* Pb2HgO2Cl2(110) slab [C2/m, No. 12], 3.7 Å slab: LDA (remark: doubtful: it includes the strain energy of another functional's geometry) surface formation energy 0.5 J/m^2
* Hg2ZnO3 [Cmc21], (100) surface, 5.3 Å film: MACE-MPA-0+D3(BJ) (machine-learned potential) surface formation energy 0.6 J/m^2
* BaSr2Cu(11-20) slab [R-3m, No. 166], 4.3 Å slab: SevenNet-l3i5 (machine-learned potential) surface formation energy 0.2 J/m^2
* Co3AuSn2(10-10) slab [P-3m1, No. 164], 14.9 Å slab: HSE (remark: doubtful: it includes the strain energy of another functional's geometry) surface formation energy 0.3 J/m^2
* Mg4Cu5Zn(110) slab [P4/mmm, No. 123], 6.5 Å slab: vdW-DF2 (remark: doubtful: it includes the strain energy of another functional's geometry) surface formation energy 0.9 J/m^2
* VMo2 [I4/mmm], (001) surface, 13.8 Å film: r²SCAN surface formation energy 3.8 J/m^2
* CaPdZn2Ge(100) slab [Imm2, No. 44], 6.2 Å slab: r²SCAN (remark: doubtful: the cell's symmetry or starting geometry may have kept it from a lower structure) surface formation energy 1.0 J/m^2
* InI2 [Pnna], (001) surface, 5.5 Å film: HSE surface formation energy 0.0 J/m^2